With HSE06, we obtain for SbBTe (R-3m) a calculated bandgap energy of 0.00 eV.